Simulation summary

crystal	system	functional	remark	result
reaction Co(acac)2* → Co(CH3C(O)CHC(CH2)O)(acac)* + H* on Si-terminated CoSi2(111) precovered with 4.7 I per nm²	1.49 nm² cell, acac: acetylacetonate	rev-vdW-DF2	the layer rearranges into a higher form than its reference, and a lower one may exist	C-H distance in the transition state (breaking bond) 1.57 Å; magnitude of the transition state's imaginary frequency (rigid slab) 1004 cm-1; net Bader charge on the adsorbate in the transition state -1.42 e; zero-point correction to the forward barrier -0.18 eV
reaction CpH* → (Cp)* + H* on Ni-terminated δ-Ni2Si(100) (axes b < a < c) precovered with 15.3 Si per nm²	1.05 nm² cell	rev-vdW-DF2	-	C-H distance in the transition state (breaking bond) 1.35 Å; magnitude of the transition state's imaginary frequency (rigid slab) 876 cm-1; net Bader charge on the adsorbate in the transition state -0.46 e; zero-point correction to the forward barrier -0.20 eV
reaction MoHCp(CO)3* → MoH(cyclo[CCHCHCHCH])(CO)3* + H* on Mo(110) precovered with 9.1 CO per nm²	1.75 nm² cell	rev-vdW-DF2	the barrier may be too high, as the path starts above the reactants' lowest state; a lower path, on which other bonds change too, may exist	C-H distance in the transition state (breaking bond) 1.49 Å; magnitude of the transition state's imaginary frequency (rigid slab) 989 cm-1; net Bader charge on the adsorbate in the transition state -1.79 e; zero-point correction to the forward barrier -0.15 eV
Co(CH2CHCH2)(CO)3* → Co(CH2CHCH)(CO)3* + H* on Co/Si-terminated CoSi(100) with 2.6 preadsorbed CH2CHCH2 per nm²	1.56 nm² cell	rev-vdW-DF2	-	C-H distance in the transition state (breaking bond) 1.47 Å; magnitude of the transition state's imaginary frequency (rigid slab) 528 cm-1; net Bader charge on the adsorbate in the transition state -0.75 e; zero-point correction to the forward barrier -0.13 eV
the reaction cyclo[C(CHCH)CH(O)CHCHCH]* + O* → cyclo[C(CHC)CH(O)CHCHCH]* + OH* on Rh(100)	-	rev-vdW-DF2	-	C-H distance in the transition state (breaking bond) 1.37 Å; H-O distance in the transition state (forming bond) 1.28 Å; magnitude of the transition state's imaginary frequency (rigid slab) 1551 cm-1; net Bader charge on the adsorbate in the transition state -1.38 e; zero-point correction to the forward barrier -0.12 eV
H abstraction from adsorbed Ru(acac)2(CO)2, giving Ru(CH3C(O)CHC(CH2)O)(acac)(CO)2* and H*, on ruthenium(10-15) bearing a CO precoverage of 5.9 nm⁻²	1.69 nm² cell, acac: acetylacetonate	rev-vdW-DF2	-	C-H distance in the transition state (breaking bond) 1.50 Å; magnitude of the transition state's imaginary frequency (rigid slab) 927 cm-1; net Bader charge on the adsorbate in the transition state -0.97 e; zero-point correction to the forward barrier -0.20 eV
the reaction CH3CH(CH2)CH3* → CH3C(CH2)CH3* + H* on Al-terminated Al3Ta(110) precovered with 17.2 Al per nm²	1.4 nm² cell	rev-vdW-DF2	-	C-H distance in the transition state (breaking bond) 1.94 Å; magnitude of the transition state's imaginary frequency (rigid slab) 216 cm-1; net Bader charge on the adsorbate in the transition state -0.86 e; zero-point correction to the forward barrier -0.17 eV
the reaction CH3CCH3* → CH3CCH2* + H* on Al/Cu-terminated θ-CuAl2(101)	-	rev-vdW-DF2	-	C-H distance in the transition state (breaking bond) 1.53 Å; magnitude of the transition state's imaginary frequency (rigid slab) 1008 cm-1; net Bader charge on the adsorbate in the transition state -1.03 e; zero-point correction to the forward barrier -0.14 eV